Calculated properties

1. amorphous phase of Ta2O5, reaction Ta-O + H2O → Ta-OH + H-O of one molecule with one Ta-O bond, pre-reaction complex at a representative 1.81 Å Ta–O bond, attacked Ta coordinated by 5 O, leaving O by 2 Ta at 141° to that bond: r2SCAN+rVV10 (remark: a learned potential made the glass; other bonds change too) distance of the departing oxygen atom from the attacked tantalum atom 1.82 Å, distance between the attacked Ta and the O of the molecule 3.62 Å, d(O_molecule–H_transferred) 1.00 Å, distance between the leaving-group oxygen and the transferring hydrogen 4.86 Å